Computed values

Task: estimate the r2SCAN meta-GGA result for the (0001) surface of potassium hexachloroniobate(IV) (P-3m1) (11.3 Å thick layer).
Answer: density of electronic states g(E) within roughly 0.2 eV on either side of the Fermi level 1.137 states/eV per atom

Q: What does WC give for NbW2Mo (Fm-3m)?
A: The density of electronic states g(E) within roughly 0.2 eV on either side of the Fermi level is 0.398 states/eV per atom and the Fermi-surface average of v_F is 7.761 10⁵ m/s.

Task: estimate the HSE12s result for the (010) surface of TiAlNb2C4 (C2/m) (7.7 Å thick layer).
Answer: density of electronic states g(E) within roughly 0.2 eV on either side of the Fermi level 0.240 states/eV per atom

Q: What does DFT (PBEsol) give for the (101) surface of HfMnAu4 (P4/mmm) (9.6 Å film)?
A: The density of electronic states g(E) within roughly 0.2 eV on either side of the Fermi level is 0.577 states/eV per atom, the spin polarization P close to the Fermi level is -18.30 % and the maximum spin magnetic moment on a single atom is 4.071 Bohr magnetons.

Task: estimate the BEEF-vdW result for the (001) surface of Li2AuSn2 (I4_1/amd) (9.8 Å thick layer) (remark: doubtful).
Answer: density of electronic states g(E) within roughly 0.2 eV on either side of the Fermi level 0.484 states/eV per atom

Q: What does DFT (PBEsol) give for the (11-20) surface of Fe3Co2Ni2 (R3m) (4.9 Å thick layer)?
A: The density of electronic states g(E) within roughly 0.2 eV on either side of the Fermi level is 1.184 states/eV per atom, the spin polarization P close to the Fermi level is -63.33 % and the maximum spin magnetic moment on a single atom is 2.932 Bohr magnetons.

Q: What does DFT (PBEsol) give for the (110) surface of MgSc3Ir2 (P4/mmm) (4.4 Å thick layer)?
A: The density of electronic states g(E) within roughly 0.2 eV on either side of the Fermi level is 0.920 states/eV per atom.

Q: What does HSE12s give for the (101) surface of CoPd4Al5 (P4/mmm) (11.6 Å film)?
A: The density of electronic states g(E) within roughly 0.2 eV on either side of the Fermi level is 0.295 states/eV per atom, the spin polarization P close to the Fermi level is 3.69 % and the maximum spin magnetic moment on a single atom is 1.705 Bohr magnetons.

Task: estimate the DFT (PBEsol) result for TiTaW4 (Cmmm).
Answer: density of electronic states g(E) within roughly 0.2 eV on either side of the Fermi level 0.656 states/eV per atom, VRH shear modulus G 104.8 GPa, polycrystalline Young's modulus (Hill) 276.8 GPa, ν_H 0.321, isotropic aggregate V_P 4.865 km s⁻¹ and S-wave velocity of the polycrystalline material 2.500 km s⁻¹

Q: What does DFT-LDA give for the (110) surface of TiTcCoSn (F-43m) (8.7 Å thick layer)?
A: The density of electronic states g(E) within roughly 0.2 eV on either side of the Fermi level is 0.836 states/eV per atom.

Task: estimate the vdW-DF-cx result for a (110) thin film of barium vanadium sulfide (~11 Å thick).
Answer: density of electronic states g(E) within roughly 0.2 eV on either side of the Fermi level 0.653 states/eV per atom, spin polarization P close to the Fermi level 68.37 % and maximum spin magnetic moment on a single atom 0.717 Bohr magnetons

Task: estimate the HSE06 hybrid DFT result for the (10-11) surface of hexagonal ditantalum nitride (P-31m) (10.0 Å thick layer).
Answer: density of electronic states g(E) within roughly 0.2 eV on either side of the Fermi level 0.414 states/eV per atom

Q: What does DFT (PBEsol) give for the (11-20) surface of Co2AgAl (P-6m2) (8.0 Å film)?
A: The density of electronic states g(E) within roughly 0.2 eV on either side of the Fermi level is 1.085 states/eV per atom, the spin polarization P close to the Fermi level is -60.96 % and the maximum spin magnetic moment on a single atom is 1.471 Bohr magnetons.

Task: estimate the v2-sregTM result for the (010) surface of Ti3V2C5 (C2/m) (8.4 Å thick layer).
Answer: density of electronic states g(E) within roughly 0.2 eV on either side of the Fermi level 0.271 states/eV per atom

Q: What does DFT (PBEsol) give for the (10-10) surface of Mg2PdGa3 (P6_3/mmc) (9.0 Å thick layer)?
A: The density of electronic states g(E) within roughly 0.2 eV on either side of the Fermi level is 0.385 states/eV per atom.

Task: estimate the r2SCAN meta-GGA result for YNi2Cu (R-3m).
Answer: density of electronic states g(E) within roughly 0.2 eV on either side of the Fermi level 0.505 states/eV per atom and Fermi-surface average of v_F 4.754 10⁵ m/s

Task: estimate the HSE06 hybrid DFT result for Hf2ZnC (Cmcm).
Answer: density of electronic states g(E) within roughly 0.2 eV on either side of the Fermi level 0.307 states/eV per atom

Task: estimate the DFT (PBEsol) result for Sc3As2S (Immm).
Answer: density of electronic states g(E) within roughly 0.2 eV on either side of the Fermi level 0.293 states/eV per atom

Q: What does DFT (PBEsol) give for AgCu (P4/mmm)?
A: The density of electronic states g(E) within roughly 0.2 eV on either side of the Fermi level is 0.285 states/eV per atom.

Q: What does WC give for the (110) surface of La2ScAg (P4mm) (15.1 Å thick layer)?
A: The density of electronic states g(E) within roughly 0.2 eV on either side of the Fermi level is 1.342 states/eV per atom.

Task: estimate the vdW-DF-C09 result for ZrMnPt2 (I-4m2).
Answer: density of electronic states g(E) within roughly 0.2 eV on either side of the Fermi level 0.481 states/eV per atom, Fermi-surface average of v_F 4.259 10⁵ m/s, spin polarization P close to the Fermi level -46.15 % and maximum spin magnetic moment on a single atom 3.486 Bohr magnetons

Q: What does r2SCAN meta-GGA give for the (0001) surface of Sc3Zr (P6_3/mmc) (5.1 Å thick layer)?
A: The density of electronic states g(E) within roughly 0.2 eV on either side of the Fermi level is 1.732 states/eV per atom.

Task: estimate the DFT-LDA result for the (100) surface of Ru3Ir (Pmmn) (6.4 Å film) (remark: doubtful).
Answer: density of electronic states g(E) within roughly 0.2 eV on either side of the Fermi level 1.325 states/eV per atom

Task: estimate the DFT (PBEsol) result for the (110) surface of ZrNbRu2 (Fm-3m) (9.0 Å thick layer) (remark: doubtful).
Answer: density of electronic states g(E) within roughly 0.2 eV on either side of the Fermi level 0.616 states/eV per atom